Calculated properties

Formula & Symmetry & Functional & Slope of ln(magnetic moment) vs. ln(volume) & Bulk modulus [GPa] \\
\hline
CoCuP2Sr2 & No. 187 & r²SCAN & 0.57 & 67.5 \\
Sc2Ti2CSb2 & I4/mmm & r²SCAN & 9.99 & 92.9 \\